First-principles data

With r²SCAN+rVV10, we obtain for K2PbTeCl2 (space group I4/mmm) a net spin moment of 0.0 Bohr magnetons per atom.

With r2SCAN, we obtain for NiCu3Ga4Al4 (space group I-42m) a net spin moment of 0.0 Bohr magnetons per atom.

Calculations on Cu21OTe16 (space group Pm) with PBEsol yield a compression modulus of 57 GPa.

With r2SCAN, we obtain for VZn2N3 (space group Imm2, No. 44) (temperature: 300) a c-axis lattice thermal conductivity at 300 K from the Boltzmann transport equation with r2SCAN of 32.70 W/m-K.